{"formula": "HfGeO4", "sg": "Cmmm", "case": "neutral O vacancy (next to 1 Ge and 2 Hf), under -0.8% of biaxial strain in the (010) plane (on the ordered crystal's own axes), 24-atom cell, from the pure elements", "xc": "MACE-MPA-0 (machine-learned potential)", "formation energy [eV]": 5.38}
{"formula": "L10 iron platinum(1 1 0)", "case": "9.5 Å film", "xc": "LDA (VWN)", "magnetic moment [μB/atom]": 1.66}
{"formula": "ordered HgS0.5Se0.5", "sg": "P3m1, #156", "case": "Sb-on-Hg substitution (next to 1 S and 3 Se), 1 in 16", "xc": "DFT (PBEsol)", "substitution energy [eV]": 1.14}
{"formula": "cubic zinc selenide(1 1 0)", "case": "6.0 Å film", "xc": "DFT (PBEsol)", "surface energy [J/m2]": 0.44, "expt.": "surface energy = 0.6 J/m² ((110) face, fracture energy, fracture experiments)"}
{"formula": "calcite-type gallium borate", "case": "neutral B-on-Ga antisite, 40-atom cell", "xc": "HSE06@PBE", "calculated widest gap near the Fermi level [eV]": 5.636, "calculated gap between filled and empty levels [eV]": 5.636}
{"formula": "ordered Hg0.25Mg0.75S0.5Te0.5", "sg": "P3m1, #156", "xc": "WC", "calculated band gap [eV]": 0.40}
{"formula": "scandium monogermanide (ScGe)", "sg": "Cmcm, #63", "case": "(0 1 0) slab, 10.1 Å film", "xc": "DFT (LDA)", "density of states within about 0.2 eV of the Fermi level [states/eV per atom]": 0.612}
{"formula": "ordered PbSe0.625S0.375", "case": "nanosheet", "xc": "DFT (PBEsol)", "remark": "doubtful: the cell and its end members may not have kept one structure", "energy of mixing from PbSe and PbS as such sheets [meV/atom]": 7.545}
{"formula": "WGeSi", "sg": "I4mm", "xc": "DFT (LDA)", "density of states within about 0.2 eV of the Fermi level [states/eV per atom]": 0.150, "mean Fermi velocity [10⁵ m/s]": 5.009}
{"formula": "Co3Au", "sg": "Pm-3m, #221", "case": "neutral vacancy on the Au sublattice, 32-atom cell", "xc": "DFT (PBEsol)", "mean outward shift of the defect site's first shell of neighbours [Å]": -0.099, "largest shift of a host atom [Å]": 0.099}
{"formula": "Re3N", "sg": "P-6m2, #187", "xc": "DFT (LDA)", "density of states within about 0.2 eV of the Fermi level [states/eV per atom]": 0.442, "mean Fermi velocity [10⁵ m/s]": 6.049}
{"formula": "AgInSn(0 1 0)", "sg": "Cm, #8", "case": "6.4 Å film", "xc": "DFT (PBEsol)", "work function [eV]": 3.99}
{"formula": "hexagonal perovskite cesium magnesium chloride", "xc": "DFT (PBE)", "lattice constant a [Å]": 7.453, "lattice constant c [Å]": 6.271, "expt.": "a = 7.269, c = 6.187 Å (hexagonal, CsNiCl3 type, single crystal, X-ray diffraction)"}
{"formula": "α-silicon nitride", "case": "neutral vacancy on the Si sublattice (site 2 of 2), 28-atom cell, N-rich", "xc": "PET-OMat-S+D3(BJ) (machine-learned potential)", "formation energy [eV]": 8.78}
{"formula": "Cd2Zn3Se4Te", "sg": "Imm2", "case": "(100) surface, 8.5 Å film", "xc": "DFT (PBE)", "mean distance to the nearest neighbour [Å]": 2.518, "distance between the film's outermost nuclei [Å]": 7.141, "shortest distance between two atoms [Å]": 2.429}
{"formula": "ordered MoSe0.5Te1.5", "sg": "Pmm2, #25", "xc": "DFT (r2SCAN)", "calculated widest gap near the Fermi level [eV]": 0.760, "calculated gap between filled and empty levels [eV]": 0.760}